When a polar o-phase (Pca21) ZrO2 (011) film with 8 layers of metal ions and vacuum on both sides (polar axis: c, substitution: O → NH, number per face per cell: 1, cell area: 38 Å², face labels: by as-cut polarization) is calculated with one-shot HSE06 on r2SCAN+rVV10 orbitals and geometries (remark: not checked against measurements; the film left that phase as it relaxed, and what it became depends on the search; rough, as the bare film leaves this phase), the energy change from the bare film (per O replaced by NH, taking up NH3 and giving off H2O, negative if favorable) is 1.171 eV. We ran one-shot HSE06 on r2SCAN+rVV10 orbitals and geometries on a polar o-phase (Pca21) Hf0.5Zr0.5O2 (001) film with 6 layers of metal ions and vacuum on both sides (polar axis c, Hf and Zr in alternate planes, at -3% biaxial strain, with 1 × (OH⁻ added on the positive face and H⁺ added on the negative face) per 25 Å² cell) (remark: not checked against measurements; rough, as the bare film leaves this phase) and found that its energy change from the bare film (per pair of charges put on the faces, taking up H2O, negative if favorable) is -0.268 eV. When a free-standing (111) film of 8 cation layers cut from polar orthorhombic (Pca21) HfO2 (polar axis c, with 4 H2O taken up on each face per 45 Å² cell) is calculated with PBEsol on r2SCAN+rVV10 geometries (remark: the same calculation in r2SCAN+rVV10 missed its lab check; includes the effect of the field from its faces' net charge), the energy change from the bare film (per H2O taken up, negative if favorable) is -1.178 eV.